Simulation summary

r2SCAN meta-GGA gives NaTl-type ZnLi (space group Fd-3m, cubic) a mean Bader charge on lithium atoms of 0.84 e and a mean Bader charge on zinc atoms of -0.84 e.
r2SCAN meta-GGA gives Rh2Y5 (space group C2/c, monoclinic) a mean Bader charge on yttrium atoms of 1.18 e and a mean Bader charge on rhodium atoms of -2.94 e.
r2SCAN+rVV10 gives C2H4Cl2 (space group Pnma) a mean Bader charge on carbon atoms of 0.11 e, a mean Bader charge on hydrogen atoms of 0.07 e and a mean Bader charge on chlorine atoms of -0.26 e.
r2SCAN+U+rVV10 gives TiTl2RbI6 (space group P1, triclinic) a mean Bader charge on rubidium atoms of 0.82 e, a mean Bader charge on thallium atoms of 0.62 e, a mean Bader charge on titanium atoms of 1.67 e and a mean Bader charge on iodine atoms of -0.62 e.
r2SCAN+rVV10 predicts that HgCsAsSe3 (space group P2_1/c, monoclinic) has a mean Bader charge on cesium atoms of 0.82 e, a mean Bader charge on mercury atoms of 0.38 e, a mean Bader charge on arsenic atoms of 0.48 e and a mean Bader charge on selenium atoms of -0.56 e.
r2SCAN meta-GGA predicts that Ga5P3Se2S (space group Pmm2, orthorhombic) has a mean Bader charge on gallium atoms of 1.00 e, a mean Bader charge on phosphorus atoms of -0.90 e, a mean Bader charge on selenium atoms of -0.72 e and a mean Bader charge on sulfur atoms of -0.87 e.
r2SCAN+rVV10 predicts that C8H7BrN2 (space group P2_1/c, monoclinic) has a mean Bader charge on carbon atoms of 0.27 e, a mean Bader charge on hydrogen atoms of 0.08 e, a mean Bader charge on nitrogen atoms of -1.31 e and a mean Bader charge on bromine atoms of -0.08 e.
r2SCAN meta-GGA predicts that IrNi14Ge (space group Amm2, orthorhombic) has a mean Bader charge on nickel atoms of 0.02 e, a mean Bader charge on iridium atoms of -0.66 e and a mean Bader charge on germanium atoms of 0.33 e.
r2SCAN meta-GGA gives Mo2WTa (space group Immm, orthorhombic) a mean Bader charge on tantalum atoms of 0.66 e, a mean Bader charge on tungsten atoms of -0.45 e and a mean Bader charge on molybdenum atoms of -0.11 e.
r2SCAN meta-GGA predicts that Cr2Ti4Ge3C3 (space group C2/c, monoclinic) has a mean Bader charge on titanium atoms of 1.54 e, a mean Bader charge on chromium atoms of 1.03 e, a mean Bader charge on germanium atoms of -0.89 e and a mean Bader charge on carbon atoms of -1.86 e.
r2SCAN meta-GGA predicts that TaTiC (space group P3m1, trigonal) has a mean Bader charge on titanium atoms of 1.38 e, a mean Bader charge on tantalum atoms of 0.62 e and a mean Bader charge on carbon atoms of -2.00 e.
r2SCAN meta-GGA gives spinel-type Al2HgSe4 a mean Bader charge on mercury atoms of 0.44 e, a mean Bader charge on aluminum atoms of 2.22 e and a mean Bader charge on selenium atoms of -1.22 e.
r2SCAN meta-GGA gives CoFe2B2 (space group P4/mbm, tetragonal) a mean Bader charge on iron atoms of 0.57 e, a mean Bader charge on cobalt atoms of 0.08 e and a mean Bader charge on boron atoms of -0.60 e.
r2SCAN meta-GGA predicts that PdTi8Si2Sb4 (space group I-42m, tetragonal) has a mean Bader charge on titanium atoms of 1.10 e, a mean Bader charge on palladium atoms of -0.63 e, a mean Bader charge on silicon atoms of -1.69 e and a mean Bader charge on antimony atoms of -1.20 e.
r2SCAN+rVV10 predicts that HfNaCsBr6 (space group P-31c, trigonal) has a mean Bader charge on cesium atoms of 0.88 e, a mean Bader charge on sodium atoms of 0.87 e, a mean Bader charge on hafnium atoms of 2.35 e and a mean Bader charge on bromine atoms of -0.68 e.
r2SCAN+U+rVV10 gives SnMnI4 (space group C2/m, monoclinic) a mean Bader charge on manganese atoms of 1.22 e, a mean Bader charge on tin atoms of 0.96 e and a mean Bader charge on iodine atoms of -0.55 e.